Calculated properties

When an O atom (neighbours Zn at 1.92 Å (which has 5 O), In at 2.02 Å (5 O), In at 2.06 Å (4 O); 2.77 Å from the defect) at an O vacancy holding two H (charge 0; as two H on metals; the missing O was bonded to 1 In, 1 Ga and 1 Zn; nearest metals Zn at 2.6 Å, In at 2.6 Å, Ga at 2.7 Å, Zn at 2.9 Å and Zn at 3.2 Å) in amorphous InGaZnO4 of low density (5.53 g/cm³) is calculated with DFT (r2SCAN) (remark: not checked against measurements; a learned potential made the glass; with the core hole its sign may differ), the initial-state oxygen 1s core-electron binding energy minus its mean value in the film without defects is -0.83 eV and the defect-induced initial-state shift in the O 1s binding energy of the same atom is -0.76 eV.